Computed values

r2SCAN run on YMg2Au4Sn [R-3m] finished: electrons per atom (filled shells, Y 4d) = 2.3, band centre from the Fermi level (filled shells, Y 4d) = -2.60 eV, electrons per atom (filled shells, Au 5d) = 9.7, band centre from the Fermi level (filled shells, Au 5d) = -4.98 eV, electrons per atom (filled shells, Sn 5s) = 1.8, band centre from the Fermi level (filled shells, Sn 5s) = -7.22 eV